Simulation summary

| Formula | Space group | System | Functional | Result |
|---|---|---|---|---|
| orthorhombic Ba2ZrTiO6 | Pmm2, no. 25 | initial symmetry Pm | MACE-MPA-0+D3(BJ) (machine-learned potential) | volume 14.2 Å³ per atom |
| monoclinic Mg2ZnCl6 | C2/m, no. 12 | - | LDA | volume 20.5 Å³ per atom |
| monoclinic Mg2CdZnO4 | C2, no. 5 | - | GGA-PBEsol | mean electron mass 0.24 electron masses |
| trigonal V2SSe3 | P3m1, no. 156 | - | HSE | calculated band gap 0.00 eV |
| monoclinic Sn3Se2 | P21/m, no. 11 | - | GGA-PBE | calculated band gap 0.00 eV |
| tetragonal CaAl2ZrO6 | P4/mmm, no. 123 | - | PW91 | volume 10.0 Å³ per atom |
| orthorhombic gallium orthoniobate | Pmc21, no. 26 | shear strain of +1.5% between the [100] and [010] directions | GGA-PBE | hole mass (harmonic mean over directions) 3.761 m_e |
| tetragonal Cs2SnClI5 | I4mm, no. 107 | at a pressure of 4 GPa | GGA-PBE | calculated band gap 0.00 eV |